Calculated properties

Crystal  Symmetry  Method  Computed bandgap [eV]
Gd2LaO3Cl3  No. 59  GGA-PBE  3.2